Calculated properties

Crystal; Symmetry; Theory; Result
Cu₃PSb; #25; PET-OMat-S (machine-learned potential); atomic volume 17.2 A^3/atom
Ti₂ThO₆; #12; LAK; harmonic average of the effective mass of holes over crystal directions 1.310 mₑ